First-principles data

According to r²SCAN, W occupying a Ni site at the coincidence-site-lattice Σ5 (210)[001] symmetric tilt boundary in fluorite NiSi2 (replacing Ni at the grain-boundary plane, solute density 1/1.30 nm⁻²) (remark: not checked against measurements) has a segregation energy from a substitutional site in bulk NiSi2 (negative if bound) of -1.20 eV.